Calculated properties

crystal, method, remark, defect formation energy at the boundary minus that of the same defect in bulk IrAl [eV]
diffusion of the pair of substitutional Cu and a vacancy on Al sites along the Σ5 (310)[001] symmetric tilt grain boundary in CsCl-type IrAl, DFT (PBEsol), not checked against measurements, 0.43